DFT results

Calculations on an ordered substitutional alloy with S occupying 1/8 of the P sites in InP (space group F-43m, cubic) (neutral In8P7S cell of symmetry F-43m, in shear on (111) along [11-2], other stresses relaxed) with DFT (r2SCAN) yield a d(In–P) of the most stretched bond at shear strain γ = 0% of 2.559 Å, a d(In–P) of the most stretched bond at shear strain γ = 1.4% of 2.560 Å, a d(In–P) of the most stretched bond at shear strain γ = 3.5% of 2.562 Å, a d(In–P) of the most stretched bond at shear strain γ = 7% of 2.565 Å, a d(In–P) of the most stretched bond at shear strain γ = 10.5% of 2.568 Å and a d(In–P) of the most stretched bond at shear strain γ = 14% of 2.571 Å.